Computed values

Within r²SCAN, skutterudite iridium triantimonide is found to have a hole Fröhlich mass of 0.050 m_e and an electron effective mass in the Fröhlich model of 0.15 m_e.